Calculated properties

rhombohedral RbLiY2O4 (rubidium lithium yttrium oxide) (R-3m) / r2SCAN meta-GGA / magnetic moment 0.00 Bohr magnetons per atom
BaIn2Te4 (P4/nbm), (100) surface / r²SCAN+rVV10 / VBM depth below vacuum 5.69 eV